crystal  case  theory  remark  result
N₂ on Rh(111) in the presence of preadsorbed Cp (1.9 × 10¹⁴ cm⁻²)  lateral cell area: 1.57 nm²  optB88-vdW//rev-vdW-DF2  the same calculation in rev-vdW-DF2 missed its lab check on clean surfaces  adsorption energy (negative values indicate binding) -0.64 eV
CF2 adsorbed on AlN(10-10), with one NH2 on each top Al and one H on each top N  coverage 1.08 per nm², intact  HSE06-D3//r2SCAN+rVV10  not checked against measurements; at best metastable, as a reacted form is lower in r2SCAN+rVV10  E_ads (negative for stable adsorption) -1.14 eV
Ti(N(CH3)2)2Cl2 adsorbed on Si-terminated C49-TiSi2(021) (axes a < c < b)  -  r2SCAN+rVV10//rev-vdW-DF2  the same calculation in rev-vdW-DF2 missed its lab check; some starts fell apart, so it may be short-lived  adsorption energy (negative values indicate binding) -1.89 eV; ΔE_form, energy zero set by solid Ti and CH₄, NH₃, HCl and H₂ gases -1.57 eV
CoCp2 adsorbed on bare β-Ga2O3(010)  not dissociated, surface concentration 0.73E14 cm-2  r2SCAN+rVV10  not checked against measurements; the surface is metastable, as it has a lower form; at best metastable, as a reacted form is lower in r2SCAN+rVV10  E_ads (negative for stable adsorption) -1.56 eV